We ran r2SCAN on Ba₃(AsO₄)₂ (R-3m) and found that its calculated Eg is 5.17 eV. When Pm-3m ErMg(110) on Ama2 Sr2GeSe4(100) is calculated with r2SCAN+rVV10, the shortest distance across the interface is 2.71 Å and the interface dipole (ID) is 1.34 eV.